Simulation summary

With r2SCAN molecular dynamics, we obtain for the recoil ejection of W from the surface of initially clean W(110) with 7.1 O atoms added per nm² (kick along the outward normal to the W atom, which has 10 W-W and 2 W-O bonds to the surface and lies 1.15 Å below the highest atom, 0.85 nm² cell at 0 K, one trajectory after a recoil of 14.09 eV) a maximum restoring force on the W atom of 5.44 eV/Å, a height gained by the tungsten atom at the force maximum of 0.47 Å, a trajectory angle to the surface normal upon detachment of the tungsten of 30 deg, an E_∥ of W as it clears the surface of 0.24 eV, a slab kinetic energy at the moment of W escape of 1.31 eV and a largest slab-atom displacement at the moment the ejected W comes clear of 0.57 Å.